DFT results

Calculations on a N_C center (5-fold site) in calcium acetylide-III (substitution level 1/16) with TM (remark: doubtful: it includes the strain energy of another functional's geometry) yield a substitutional energy of -1.39 eV. Calculations on P substituting for Se (next to 1 Ge, 3 Li and 2 Zr) in Li2GeZrSe4 [P2/m] (1 in 16) with r²SCAN yield a substitutional energy of 1.42 eV. Calculations on S substituting for O in CaScAsO [Pmma] (1 in 8) with r2SCAN+D3(BJ)-ATM yield a substitutional energy of 3.52 eV. With r²SCAN, we obtain for a Pb_V center in VSi2 (vanadium disilicide) [P3_212] (substitution level 1/9) a substitutional energy of 7.39 eV. With optB88-vdW, we obtain for a Nb_V center (site 3 of 3) in V5S8 (pentavanadium octasulfide) [C2/m] (substitution level 1/10) (remark: doubtful: it includes the strain energy of another functional's geometry) a substitutional energy of -0.15 eV. Calculations on a Zn_In center (16-fold site) in Cu7In6 [R-3m] (substitution level 1/24) with PBEsol yield a substitutional energy of -0.19 eV. With PBEsol, we obtain for a Pd_Pt center in Zr3Pt2AuAl3 [P31m] (substitution level 1/6) a substitutional energy of 0.82 eV. With SevenNet-l3i5 (machine-learned potential), we obtain for a Bi_Ti center (site 2 of 2) in Zr4Ti3N7 [P-1] (substitution level 1/6) a substitutional energy of 7.31 eV. With r²SCAN, we obtain for a Ba_Ca center in CaTiNbIr2 [I-4m2] (substitution level 1/5) a substitutional energy of 1.03 eV. Calculations on a Sn_As center (next to 3 Se) in As2SSe2 [P-1] (substitution level 1/12) with PBEsol+D3(BJ) (remark: doubtful: it includes the strain energy of another functional's geometry) yield a substitutional energy of -0.54 eV. With r2SCAN+D3(BJ), we obtain for a N_S center (site 1 of 6) in HfZrTiS6 [P3m1] (substitution level 1/24) (remark: doubtful) a substitutional energy of 1.83 eV. Calculations on a Si_Sb center in Hf4C2SbTe [P-6m2] (substitution level 1/4) with rMS-RPBEl (remark: doubtful: it includes the strain energy of another functional's geometry) yield a substitutional energy of 0.37 eV. Calculations on Sr substituting for Ca in BaCaAu2 [P4/mmm] (1 in 8) with MS-PBEl (remark: doubtful: it includes the strain energy of another functional's geometry) yield a substitutional energy of 0.18 eV. With r2SCAN-L, we obtain for a Sb_Te center (next to 1 Nb and 2 W) in NbW2MoTe8 [Pmm2] (substitution level 1/16) (remark: doubtful: it includes the strain energy of another functional's geometry) a substitutional energy of 1.14 eV. Calculations on Ga substituting for In (site 7 of 8) in In8Te3Se3S2 [Pm] (1 in 16) with LDA (remark: doubtful: it includes the strain energy of another functional's geometry) yield a substitutional energy of 0.06 eV. Calculations on a Zn_In center in chalcopyrite silver indium telluride (substitution level 1/8) with r²SCAN (remark: doubtful) yield a substitutional energy of 0.48 eV.